Calculated properties

| Formula | System | Functional | Bader charge of Hf (one atom 4.5 Å from the defect's centre) [e] | Bader charge of Hf (one atom 4.7 Å from the defect's centre) [e] |
|---|---|---|---|---|
| baddeleyite-type HfO₂ | substitutional La on the Hf site adjacent to substitutional Ta on the Hf site, charge 0 | r2SCAN | 2.65 | 2.64 |